First-principles data

SnSi₃ (P3m1), Siᵢ⁰ defect, 48-atom cell
functional: HSE06
density of states N(E) averaged over approximately EF ± 0.4 eV: 0.063 states/eV per atom

Hf3Zr3NiSb2 (P31m)
functional: HSE06
density of states N(E) averaged over approximately EF ± 0.4 eV: 0.483 states/eV per atom

Ta₂Ba₂O₇ (110) (C2/m), 12.4 Å film
functional: r²SCAN
E_surf: 0.5 J/m2

FeF3 (I41/amd), Pb substituting for Fe, 1 in 8
functional: r²SCAN
net magnetic moment of the simulation cell (spin only): 4 Bohr magnetons
largest single-site spin moment (m_max): 4.166 Bohr magnetons

Cu₂NiPt (I4̄m2)
functional: PET-OMat-S (machine-learned potential)
bulk modulus K: 181 GPa

BiTlNaRb (112̄0) (R3m), 10.6 Å film
functional: rev-vdW-DF2
electron affinity: 2.6 eV

ZrBaO₃ (I4/mcm), Re_Zr defect, 1 in 6
functional: BEEF-vdW
remark: doubtful: it includes the strain energy of another functional's geometry
substitutional energy: 6.7 eV

Ga₂IrTi₅ (100) (I4/mmm), 4.5 Å film
functional: PBEsol
E_surf: 1.9 J/m2